Compound; Space group; Functional; Atomic volume [Å³/atom]
PdNiSn4; P4/mmm; DFT-r2SCAN; 21.5
HoB12; Fm-3m; DFT-PBEsol; 7.9
ordered Ga0.2In0.8As0.2P0.2Sb0.6; Pm; DFT-PBEsol; 30.2
ordered PbS0.2Te0.2Se0.6; Imm2; BLYP; 33.8
RhSn4; I41/acd; DFT-r2SCAN; 23.3
Zr4PtGa; P4/mcc; PET-OMat-S (machine-learned potential); 20.5
Ti5Pd; P2/m; PET-OMAD-S (machine-learned potential); 16.0
IrRh; Pmmn; PET-MAD-S 1.6 (machine-learned potential); 14.0